{"compound": "tetragonal SnCuS2", "space_group": "P4mm", "method": "rev-vdW-DF2", "calculated band gap [eV]": 0.00}